Simulation summary

With r2SCAN+D3(BJ), we obtain for AuAlS₂ (R3̄m) an average volume per atom of 19 Å³/atom. Calculations on Mg₅Sn₃Se₈ (R3̄m) with EV93 yield an electron band mass of 0.22 mₑ. With HSE, we obtain for CuPbBi (F4̄3m) a theoretical energy gap of 0.0 eV. With PET-OMat-S (machine-learned potential), we obtain for LaNiGe (P6̄m2) a B_0 of 82 GPa. With GGA-PBEsol, we obtain for HfZrNbN₂ (R3m) (remark: without LO-TO splitting) a highest-frequency Γ mode without LO–TO splitting of 547 1/cm. Calculations on SrMg₂H₆ (P3̄1m) (-2.25% biaxial strain in the (11-20) plane) with optPBE-vdW yield an average volume per atom of 13 Å³/atom. With PET-MAD-S 1.6 (machine-learned potential), we obtain for Mg₃Zn₃SeTe₅ (P3m1) an average volume per atom of 30 Å³/atom. Calculations on ε-Ag₃Sn (Pmmn) with HSE (remark: without LO-TO splitting) yield a highest-frequency Γ mode without LO–TO splitting of 151 1/cm. Calculations on CdHg₂Te₂Se (Cmc2₁) with optB88-vdW (remark: doubtful: it includes the strain energy of another functional's geometry) yield a formation energy of -0.2 eV atom⁻¹. With DSH, we obtain for LiScPtSi (F4̄3m) (+1% biaxial strain in the (001) plane) a theoretical energy gap of 1.3 eV. Calculations on TaNbPdNi (P4mm) with rSCAN yield a mean density of states in a window of roughly ±0.2 eV centred on E_F of 0.596 states/eV per atom and an average Fermi velocity of 3.966 10⁵ m/s. With HISS, we obtain for VWO₅ (Amm2) a net spin moment of 0.1 μ_B/atom. Calculations on ordered Mg₀.₅Cd₀.₅Se (P4̄m2) with r²SCAN yield an average volume per atom of 28 Å³/atom. With r2SCAN-L, we obtain for YPdAu₄ (F4̄3m) an average volume per atom of 20 Å³/atom. Calculations on BaCN2 (R-3m) with vdW-DF2 yield an average volume per atom of 21 Å³/atom. With LAK, we obtain for SnPtTe₄ (P2/m) a mean density of states in a window of roughly ±0.2 eV centred on E_F of 0.403 states/eV per atom.